CdMg2Se3 (Cmc2_1, orthorhombic), (110) facet by r2SCAN → surface energy 0.4 J/m²